Computed values

According to HSE06 hybrid DFT, a random alloy of Cu2CdSnTe2S2 in I-42m has an E$_{c}$(k) − E$_{VBM}$ at zone-boundary k = (0.5, 0.5, 0) of 1.12 eV.
According to r2SCAN meta-GGA, the (001) face of tantalum molybdenum carbide (Ta$_{2}$Mo$_{2}$C$_{3}$) in C2/m (terminated by Mo over C) has a Mo surface-atom displacement along the outward normal, referenced to the slab center of -0.27 Å.
At the r2SCAN meta-GGA level, the (100) face of calcium titanium nitride (CaTiN$_{2}$) in Pmmn (terminated by CaTiN$_{2}$ over CaTiN$_{2}$) shows a Ca surface-atom displacement along the outward normal, referenced to the slab center of -0.29 Å and a Ti surface-atom displacement along the outward normal, referenced to the slab center of -0.02 Å.
At the r2SCAN meta-GGA level, the (10$\bar{2}$) face of gadolinium tantalum oxide (GdTa$_{3}$O$_{9}$) in P2$_{1}$/m (terminated by 2 O over 2 O and O) shows a surface energy per unit area of 0.92 J/m^2.